{"formula": "SnGeSi2O8", "sg": "Cmm2", "xc": "LAK", "hole mass (harmonic mean over directions) [m_e]": 1.455}
{"formula": "orthorhombic ordered Sc0.625In0.375N", "sg": "No. 25", "case": "+0.8% uniaxial strain along [010]", "xc": "PBE", "remark": "doubtful", "hole mass (harmonic mean over directions) [m_e]": 0.657}